Simulation summary

compound  space group  system  functional  result
AlSiTaO6  P4_2nm, no. 102  -  DFT (r2SCAN)  mean electron effective mass 0.98 m_e
Hf4TiMo  Amm2, no. 38  at 2 GPa  DFT-PBEsol  volume 19 Å³/atom